Computed values

Formula	System	Theory	Remark	²⁹Si isotropic hyperfine coupling constant [MHz]	Anisotropic ²⁹Si hyperfine constant b (A∥ = a + 2b) [MHz]
elemental silicon-I	substitutional gold complexed with interstitial hydrogen, charge 0, spin 1, about Cs symmetry, nucleus: Si with 3 Si at 2.33 to 2.35 Å and 1 Au at 2.48 Å, 2.48 Å from the atom with the most spin, mean of 2 alike	PBEsol on HSE06 geometries	the ground state is unsure; the isotropic part lacks core polarization	-44.3	-12.8